DFT results

Formula & Symmetry & Case & Method & Remark & Result \\
\hline
Mg$_2$O$_3$Zn & Immm, orthorhombic & - & DFT-PBE & - & unit cell dimension a 3.029 angstrom; unit cell dimension b 4.275 angstrom; c-axis length 9.071 angstrom; ρ$_{calc}$ 4.579 g/cm3; nearest-neighbor distance averaged over all atoms 2.125 angstrom; closest atom–atom distance 2.120 angstrom \\
(0 1 0) CoCuSi$_2$ surface & Pmn2$_1$, orthorhombic & 10.3 Å film & DFT-PBE & - & N(E) within ~0.2 eV of E$_F$ 0.429 states/eV per atom \\
ZrPt2Se3Te3 & - & Sb substituting for Se (next to 2 Pt and 1 Zr) in a sheet, 16.7% Sb & DFT (r2SCAN) & - & out-of-plane distance between the outermost atoms 3.591 angstrom; doped-site bond distance d$_{avg}$, averaged over the 3 nearest neighbours 2.783 angstrom; per-atom area change ΔA/A$_0$ -1.568 % \\
Ba$_3$O$_{12}$Sn$_4$Sr & Pmm2, orthorhombic & - & AM05 & - & electron effective mass 0.27 m_0 \\
AsNbPTa & Imm2, orthorhombic & - & DFT-PBE & - & unit cell dimension a 3.390 angstrom; unit cell dimension b 3.417 angstrom; c-axis length 11.61 angstrom; ρ$_{calc}$ 9.380 g/cm3; nearest-neighbor distance averaged over all atoms 2.564 angstrom; closest atom–atom distance 2.534 angstrom \\
C$_4$HfSi$_2$Zr & Cm, monoclinic & - & PET-MAD-S 1.6 (machine-learned potential) & - & bulk modulus 176 GPa \\
C$_7$Ge & P$\bar{4}$3m, cubic & - & DFT-PBEsol & - & ρ$_{calc}$ 4.597 g/cm3; nearest-neighbor distance averaged over all atoms 1.644 angstrom; unit cell dimension a 3.840 angstrom; average distance from Ge to its 4 nearest neighbors 1.807 angstrom; average distance from C to its 4 nearest neighbors 1.647 angstrom \\
W3MoSe6Te2 & P-6m2 & neutral W-on-Se antisite (site 1 of 3), 36-atom cell & rev-vdW-DF2 & doubtful: the moment doesn't fit the electron count, so bands are partly filled on this k-mesh & cell spin magnetic moment 0.875 μ_B; largest local magnetic moment (spin contribution) 0.405 μ_B \\